Within RPBE//r²SCAN+rVV10, the reaction Al-O-H* + SiMe3(NMe2) → Al-O-SiMe3* + HNMe2 (next cycle's ligand exchange; following O-H* + AlMe3 → O-AlMe2* + CH4 and then O-AlMe2* + H2O → O-AlMe(OH)* + CH4 and then O-AlMe(OH)* + H2O → O-Al(OH)2* + CH4; the grafted Al is bonded to one O and one OH of the surface) on low-cristobalite SiO2(101) carrying 4.9 single (Q³) SiOH groups per 100 Å² (in-plane supercell area of 1.63 nm²) (remark: r2SCAN+rVV10 missed its lab check on barriers; a higher saddle may lie on the way; the barrier may be largely the molecule's release from another site; the saddle covers only a later part of the step; the saddle covers only part of the step; the starting surface has a lower form) is found to have an Ea,rev (from adsorbed products) of 1.48 eV.